DFT results

At the PET-OMAD-S (machine-learned potential) level, ordered TiSi₀.₇₅Ge₀.₂₅ (P2/m) (+1.5% uniaxial strain along [100]) shows an atomic volume of 14.6 Å³ per atom.
According to r2SCAN+rVV10, CoPtFe6 (P-6m2) (remark: not the ground state) has a total magnetic moment per atom of 2.44 μB/atom.